Q: What does PBEsol + dilute-defect thermodynamics give for a vacancy on the Si sublattice (V$_\text{Si}$) in tetragonal tungsten silicide (WSi$_2$) (space group I4/mmm) (remark: the same calculation in r2SCAN missed its lab check on diffusion in compounds; may not be converged with the cell's size)?
A: The effective defect formation energy E$_f$,eff from the local Arrhenius slope of concentration at 300 °C, stoichiometric compound is 2.00 eV, the Arrhenius formation energy at 300 °C in Si-rich material (0.2 at.% excess Si) is 3.00 eV and the Arrhenius formation energy at 300 °C in W-rich material (0.2 at.% excess W) is 0.37 eV.